Computed values

Task: estimate the DFT-PBEsol result for TiNb2Si6 in C222.
Answer: calculated density 5.226 g/cm³, mean distance to the closest neighbouring atom 2.558 Å, a-axis length 4.735 Å, lattice parameter b 8.227 Å, lattice constant c 6.561 Å and average Nb-site bond length (10 nearest neighbors) 2.685 Å

Q: What does SCAN give for CoPdNiSi6 in Imm2?
A: The DOS within ~0.2 eV of EF is 0.143 states/eV per atom.

Q: What does mBJ give for lithium metathioborate (LiBS2) in R3m (remark: doubtful)?
A: The average electron effective mass is 0.51 m0.

Q: What does SevenNet-l3i5 (machine-learned potential) give for manganese sulfide (MnS) in P6_3/mmc (+2.25% [1-100]/[0001] shear strain)?
A: The strain energy is 0.760 meV atom⁻¹ and the shear stress τ is 0.642 GPa.